{"compound": "LiAgB2Se4", "space_group": "I-4, tetragonal", "method": "revTPSS", "volume [Å³/atom]": 18.3}
{"compound": "ordered Sc0.2In0.8N", "space_group": "I-4m2, tetragonal", "method": "hybrid DFT (HSE06)", "remark": "without LO-TO splitting", "highest zone-center phonon [cm-1]": 644}
{"compound": "LaAuGa2", "space_group": "R-3m, rhombohedral", "system": "under biaxial strain of -3% in the (0001) plane", "method": "DFT (r2SCAN)", "strain normal to the (0001) plane [%]": 3.491}
{"compound": "MgZnSSe", "space_group": "P-4m2, tetragonal", "system": "under biaxial strain of +3% in the (001) plane", "method": "DFT (r2SCAN)", "energy relative to the unstrained cell [meV/atom]": 8.036, "mean in-plane stress, positive in tension [GPa]": 1.826}
{"compound": "YScIn2N4", "space_group": "P4mm, tetragonal", "method": "HISS", "calculated band gap [eV]": 2.11}
{"compound": "Pb3GeSe4", "space_group": "P4/mmm, tetragonal", "method": "DFT (r2SCAN)", "remark": "without LO-TO splitting", "highest zone-center phonon [cm-1]": 163}
{"compound": "zircon gadolinium vanadate", "method": "SOGGA", "magnetic moment [μB/atom]": 1.17}
{"compound": "Zr2CrAu", "space_group": "Fm-3m, cubic", "method": "PET-OMat-S (machine-learned potential)", "bulk modulus [GPa]": 91}
{"compound": "L12 NbIr3", "system": "+2% strain applied along the [110] axis", "method": "PET-MAD-S 1.6 (machine-learned potential)", "energy relative to the unstrained cell [meV/atom]": 8.720, "uniaxial stress, positive in tension [GPa]": 8.981}
{"compound": "AgCoS2", "space_group": "C2/m", "method": "DFT (PBEsol)", "remark": "doubtful: it relaxed to a cell whose proportions differ from the given one's by over 8%", "volume [Å³/atom]": 16.5}
{"compound": "LaSeO3Cl", "space_group": "P21/m", "method": "r²SCAN+D3(BJ)-ATM", "formation energy [eV/atom]": -2.21}
{"compound": "SrSbAsO6", "space_group": "P312, trigonal", "method": "SevenNet-0 (machine-learned potential)", "volume [Å³/atom]": 14.0}
{"compound": "CsAuZnSe2", "space_group": "Cmme, orthorhombic", "system": "+3.38% shear deformation between [001] and [100]", "method": "DFT (PBEsol)", "lowest optical phonon at the zone centre (negative if imaginary) [cm⁻¹]": 38.32, "mean electronic relative permittivity": 6.293, "long-wavelength refractive index (mean over directions)": 2.509}
{"compound": "CoPt2Cu", "space_group": "P4/mmm, tetragonal", "method": "SevenNet-0 (machine-learned potential)", "formation energy [eV/atom]": -0.11}
{"compound": "ordered Mg0.5Zn0.5O", "space_group": "I4_1/amd, tetragonal", "method": "hybrid DFT (HSE06)", "formation energy [eV/atom]": -2.11}
{"compound": "TiSn3S7Se", "space_group": "R3m, rhombohedral", "method": "DFT (PBEsol)", "formation energy [eV/atom]": -0.61}